DFT results

[ωB97M-V/C-PCM//B3LYP-D4] reaction HF + SiCl3(OH) → HCl + SiFCl2(OH) in aqueous solution, 1 M undissociated species in pure water, implicit solvent only (remark: checked against only a few measurements): ΔG of reaction (25 °C) = -47.2 kJ mol⁻¹
[ωB97M-V/SMD//B3LYP-D4] the aqueous reaction CH3COOH + In(OH)2(AsH2)(H2O) → In(OH)2(OC(O)(CH3))(H2O) + AsH3, undissociated molecules at 1 mol/L in pure water, no explicit solvent (remark: checked against only a few measurements): ΔG of reaction (25 °C) = 17.8 kJ mol⁻¹, reaction electronic energy = 19.0 kJ mol⁻¹
[LC-ωPBE-D3(BJ)/SMD//B3LYP-D4] SiF3(OSi(OSiH3)3) + H2O → SiF3(OH) + Si(OH)(OSiH3)3 (in water), 1 M undissociated species in pure water, implicit solvent only (remark: checked against only a few measurements): ΔG of reaction (25 °C) = -1.3 kJ mol⁻¹
[r2SCAN-D4/SMD//B3LYP-D4] reaction HF + Ge(OH)3(SGeH3) → GeF(OH)3 + SH(GeH3) in aqueous solution, 1 M undissociated species in pure water, implicit solvent only (remark: checked against only a few measurements; the continuum hydrates HF too weakly): ΔG of reaction (25 °C) = -21.0 kJ mol⁻¹
[DLPNO-CCSD(T)/CBS//B3LYP-D4 plus ωB97M-V/SMD solvation] the aqueous reaction HCl + [Al(OH)3(NH2)]⁻ → NH3 + [AlCl(OH)3]⁻, undissociated molecules at 1 mol/L in pure water, no explicit solvent (remark: checked against only a few measurements): ΔG of reaction (25 °C) = -126.1 kJ mol⁻¹
[PBE0-D3(BJ)/SMD//B3LYP-D4] the aqueous reaction H2O + Si(OH)(OSiH3)(NHSiH3)2 → SiH3(OH) + Si(OH)2(NHSiH3)2, undissociated molecules at 1 mol/L in pure water, no explicit solvent (remark: checked against only a few measurements): ΔG of reaction (25 °C) = 9.7 kJ mol⁻¹
[r2SCAN-D4/SMD//B3LYP-D4] reaction H2O + Ge(OH)(GeH3)(SiH3)2 → Ge(OH)2(GeH3)(SiH3) + SiH4 in aqueous solution, 1 M undissociated species in pure water, implicit solvent only (remark: checked against only a few measurements): ΔG of reaction (25 °C) = -24.0 kJ mol⁻¹
[DLPNO-CCSD(T)/CBS//B3LYP-D4 plus ωB97M-V/SMD solvation] the aqueous reaction H2O2 + In(OH)2(PH2)(H2O) → H2O + In(OH)2(OPH2)(H2O), undissociated molecules at 1 mol/L in pure water, no explicit solvent (remark: checked against only a few measurements): ΔG of reaction (25 °C) = -305.8 kJ mol⁻¹